{"formula": "Ga4ZnCu11", "sg": "Pmm2", "xc": "DFT (r2SCAN)", "net spin moment [Bohr magnetons per atom]": 0.0}
{"formula": "RhInSn2", "sg": "Cmce", "xc": "DFT (r2SCAN)", "net spin moment [Bohr magnetons per atom]": 0.0}
{"formula": "Ta2Ba3O8", "sg": "R-3m", "xc": "hybrid DFT (HSE06)", "net spin moment [Bohr magnetons per atom]": 0.0}
{"formula": "SnCaK2O4", "sg": "P2/c", "xc": "hybrid DFT (HSE06)", "net spin moment [Bohr magnetons per atom]": 0.0}
{"formula": "Cs6Ag3Ta2SbTe12", "sg": "Fddd", "xc": "r2SCAN+rVV10", "net spin moment [Bohr magnetons per atom]": 0.0}
{"formula": "Pb3BiTe4", "sg": "Pm-3m", "xc": "r2SCAN+rVV10", "remark": "the magnetic order is undecided", "net spin moment [Bohr magnetons per atom]": 0.0}
{"formula": "RhPtLiO4", "sg": "Imma", "xc": "DFT (r2SCAN)", "net spin moment [Bohr magnetons per atom]": 0.0}
{"formula": "CuGe2", "sg": "Fm-3m", "xc": "DFT (r2SCAN)", "net spin moment [Bohr magnetons per atom]": 0.0}
{"formula": "Cs3K(SO4)Te", "sg": "Pmn21", "xc": "hybrid DFT (HSE06)", "net spin moment [Bohr magnetons per atom]": 0.0}
{"formula": "Sn4CdTe", "sg": "P-3m1", "xc": "DFT (PBEsol)", "net spin moment [Bohr magnetons per atom]": 0.0}
{"formula": "Li8ZnBe7O12", "sg": "P1", "xc": "DFT (r2SCAN)", "net spin moment [Bohr magnetons per atom]": 0.0}
{"formula": "Cu4Pt10Ta", "sg": "I4/m", "xc": "DFT (r2SCAN)", "net spin moment [Bohr magnetons per atom]": 0.0}
{"formula": "HfY2CaTe6", "sg": "C2/m", "xc": "DFT (r2SCAN)", "net spin moment [Bohr magnetons per atom]": 0.0}
{"formula": "Al2Zn2Se5", "sg": "Cc", "xc": "HSEsol", "net spin moment [Bohr magnetons per atom]": 0.0}
{"formula": "Hf4ThPb5O15", "sg": "R3c", "xc": "DFT (r2SCAN)", "net spin moment [Bohr magnetons per atom]": 0.0}
{"formula": "HgBe7Te8", "sg": "P3m1", "xc": "r2SCAN+rVV10", "net spin moment [Bohr magnetons per atom]": 0.0}
{"formula": "half-Heusler PtMgSb", "xc": "DFT (r2SCAN)", "net spin moment [Bohr magnetons per atom]": 0.0}
{"formula": "Cu3CoHf3Si2", "sg": "P-62m", "xc": "r2SCAN+rVV10", "remark": "the magnetic order is undecided", "net spin moment [Bohr magnetons per atom]": 0.0}
{"formula": "Nb13O33", "sg": "C2", "xc": "DFT (r2SCAN)", "net spin moment [Bohr magnetons per atom]": 0.0}
{"formula": "CuTb8Ag8Rb15Cl48", "sg": "Fmm2", "xc": "DFT (PBEsol)", "remark": "4f moments left out", "net spin moment [Bohr magnetons per atom]": 0.0}
{"formula": "InPd2Ni2Ac4La", "sg": "P2/m", "xc": "DFT (r2SCAN)", "net spin moment [Bohr magnetons per atom]": 0.0}
{"formula": "RbHgF3", "sg": "Pnma", "xc": "DFT (r2SCAN)", "net spin moment [Bohr magnetons per atom]": 0.0}
{"formula": "Th3Y4Te12", "sg": "Cm", "xc": "r2SCAN+D4", "net spin moment [Bohr magnetons per atom]": 0.0}
{"formula": "Ni16Ho6Si7", "sg": "Fm-3m", "xc": "DFT (r2SCAN)", "remark": "4f moments left out", "net spin moment [Bohr magnetons per atom]": 0.0}